harmonic transition-state theory on rev-vdW-DF2 predicts that the reaction SiHCl3* → SiHCl2* + Cl* on Si-terminated C54-TiSi2(111) precovered with 13.2 F per nm² (1.36 nm² cell) (remark: this method missed its lab check on clean surfaces' barriers; the surface itself rearranges; counts from the reactant's rearranged layer; the search may have missed a lower arrangement of the layer; may include a further rebuilding of the surface; the layer is metastable; may be too fast, as any rise to the separated fragments isn't counted; further bonds break past the saddle) has a log10 of the reaction probability per collision from the gas (300 °C, if the layer doesn't block it) of -23.8. harmonic transition-state theory on r2SCAN+rVV10//rev-vdW-DF2 predicts that the splitting of adsorbed O2 into 2 oxygen adatoms on the (211) surface of rhodium precovered with 1.7 ethylcyclopentadienyl ligands per square nanometer (1.78 nm² of surface per periodic cell) (remark: the same calculation in rev-vdW-DF2 missed its lab check on clean surfaces' barriers; any barrier to entering the layer is left out; the slab's lower magnetic state isn't used) has a log10 of the reaction probability per collision from the gas (300 °C, if the layer doesn't block it) of 0.0. harmonic transition-state theory on RPBE//rev-vdW-DF2 predicts that AlI3* dissociation to AlI2* + I* on the Al/Ni termination of NiAl(110), Cp-precovered at 3.7 nm⁻² (1.64 nm² of surface per periodic cell) (remark: the barrier may be too high, as the path starts above the reactants' lowest state; the saddle has no imaginary mode on a rigid slab; any barrier to entering the layer is left out; may be too fast, as any rise to the separated fragments isn't counted) has a log10 of the reaction probability per collision from the gas (300 °C, if the layer doesn't block it) of -19.0. harmonic transition-state theory on r2SCAN+rVV10//rev-vdW-DF2 gives the loss of one I atom from adsorbed CH3CH2I to the Ir(111) surface, leaving C2H5* and I*, at an iodine precoverage of 4.8 atoms per nm² (1.03 nm² of surface per periodic cell) (remark: the same calculation in rev-vdW-DF2 missed its lab check on clean surfaces' barriers; any barrier to entering the layer is left out; further bonds break past the saddle) a log10 of the reaction probability per collision from the gas (300 °C, if the layer doesn't block it) of -0.2. harmonic transition-state theory on r2SCAN+rVV10//rev-vdW-DF2 gives CH3CH2I* dissociation to CH3CHI* and H* on the PhEt-covered Mo(110) surface (1.7 PhEt/nm²) (1.75 nm² cell, PhEt: ethylbenzene) (remark: the same calculation in rev-vdW-DF2 missed its lab check on clean surfaces' barriers; the barrier may be far too high, as the path may not begin at the reactant's lowest pose; the layer rearranges into a higher form than its reference, and a lower one may exist; the search may have missed a lower arrangement of the layer; the path may rise further; any barrier to entering the layer is left out; only an estimate, as no saddle converged; further bonds break past the saddle) a log10 of the reaction probability per collision from the gas (300 °C, if the layer doesn't block it) of -5.6. harmonic transition-state theory on RPBE//rev-vdW-DF2 predicts that Al(CH3)2Cl* → Al(CH3)Cl* + CH3* on Al-terminated RuAl(100) with 6.5 CH3 nm⁻² preadsorbed (1.07 nm² of surface per periodic cell) (remark: the saddle has no imaginary mode on a rigid slab; the layer rearranges into a higher form than its reference, and a lower one may exist; may be too fast, as any rise to the separated fragments isn't counted) has a log10 of the reaction probability per collision from the gas (300 °C, if the layer doesn't block it) of -32.9. harmonic transition-state theory on RPBE//rev-vdW-DF2 gives the reaction Ru(dmpd)2* → Ru(dmpd)* + dmpd* on Ru(0001) precovered with 0.6 dmpd per nm² (1.59 nm² cell, dmpd: 2,4-dimethylpentadienyl) (remark: the path may rise further; any barrier to entering the layer is left out; only an estimate, as no saddle converged; may be too fast, as any rise to the separated fragments isn't counted) a log10 of the reaction probability per collision from the gas (300 °C, if the layer doesn't block it) of -26.1. harmonic transition-state theory on optB88-vdW//rev-vdW-DF2 gives the reaction NiCp(NO)* → Ni(cyclo[CCHCHCHCH])(NO)* + H* on Ni/Si-terminated NiSi(111) precovered with 5.2 CH3 per nm² (1.16 nm² of surface per periodic cell) (remark: the same calculation in rev-vdW-DF2 missed its lab check on clean surfaces' barriers; the barrier may be too high, as the path starts above the reactants' lowest state; the layer rearranges into a higher form than its reference, and a lower one may exist; may be too fast, as any rise to the separated fragments isn't counted) a log10 of the reaction probability per collision from the gas (300 °C, if the layer doesn't block it) of -12.9. harmonic transition-state theory on RPBE//rev-vdW-DF2 gives the Rh(CH2CHCH2)(CO)2* → Rh(CH2CCH2)(CO)2* + H* step on RhSi(011) with Si termination, MnP prototype, axes b < a < c, and 20.2 Rh per nm² preadsorbed (1.58 nm² of surface per periodic cell) (remark: the surface itself rearranges; may be too fast, as any rise to the separated fragments isn't counted) a log10 of the reaction probability per collision from the gas (300 °C) of 0.0. harmonic transition-state theory on RPBE//rev-vdW-DF2 predicts that Si3H8(ads) → SiH3SiH2SiH2(ads) + H(ads) on TaSi2(10-12) (Si termination, F precoverage 15.7 nm⁻²) (1.53 nm² of surface per periodic cell) (remark: the layer has a lower arrangement that the search missed; the surface itself rearranges; counts from the reactant's rearranged layer; the search may have missed a lower arrangement of the layer; may include a further rebuilding of the surface) has a log10 of the reaction probability per collision from the gas (300 °C, if the layer doesn't block it) of -19.5. harmonic transition-state theory on rev-vdW-DF2 predicts that the reaction AlH3(N(CH3)3)* → AlH3* + N(CH3)3* on Al/Co-terminated CoAl(110) precovered with 17.6 Co per nm² (0.91 nm² of surface per periodic cell) (remark: this method missed its lab check on clean surfaces' barriers; the barrier may be far too high, as the path may not begin at the reactant's lowest pose; the path may rise further; only an estimate, as no saddle converged; may be too fast, as any rise to the separated fragments isn't counted; further bonds break past the saddle) has a log10 of the reaction probability per collision from the gas (300 °C) of -7.2. harmonic transition-state theory on RPBE//rev-vdW-DF2 gives the reaction NH3* → NH2* + H* on Ru/Si-terminated CsCl-type RuSi(110) precovered with 6.2 N per nm² (0.97 nm² cell) (remark: the surface itself rearranges; any barrier to entering the layer is left out) a log10 of the reaction probability per collision from the gas (300 °C, if the layer doesn't block it) of -8.0.